Simulation summary

* cubic Ti₃Zn₂O₈, Zn self-interstitial (Znᵢ): HSE06 hybrid DFT (remark: further charges may be stable) transition level above valence band (+2/+1) 3.78 eV, transition level below conduction band (+2/+1) 0.64 eV
* Ti₂SrBaO₆ (space group P4/mmm, no. 123), neutral Ti-site vacancy (VTi), Ti-rich: r2SCAN meta-GGA formation energy 13.8 eV
* Ho₂Si₄CN₆ (space group P2₁/c, no. 14), antisite N on the C sublattice (NC): r2SCAN with HSE06 band edges (remark: 4f levels left out) transition level above valence band (+1/-1) 3.88 eV, transition level below conduction band (+1/-1) 0.54 eV
* Al₃AgAs₂Se₂(114) surface (space group P-4m2, no. 115), Al3AgAs2Se2-terminated, with Al3AgAs2Se2 beneath, from the bulk band edges: HSE06 hybrid DFT ionization potential 5.8 eV
* CdAg₂GeTeSe₃(110) surface (space group Cm, no. 8), terminated by a half layer of Cd, with Te beneath and, on the other side, terminated by a half layer of Cd, with Se beneath: r2SCAN+rVV10 mean surface energy 0.44 J/m², mean tensile surface stress averaged over directions 0.1 N/m
* WAl₂O₆(10-10) surface (space group P-31m, no. 162), AlO₂-terminated, with WO₂ beneath, from the bulk band edges: r2SCAN meta-GGA electron affinity 3.3 eV
* BaIrSbO6 (space group P312), (10-10) surface, ending in Sb over 2 O, from the bulk band edges: HSE06 hybrid DFT electron affinity 4.5 eV
* Hf₃Sr₂O₈ (space group C2/m, no. 12), antisite Sr on the Hf sublattice (SrHf), site 4h at 0 0.26 0.5: HSE06 hybrid DFT transition level above valence band (-1/-2) 1.31 eV, transition level below conduction band (-1/-2) 4.64 eV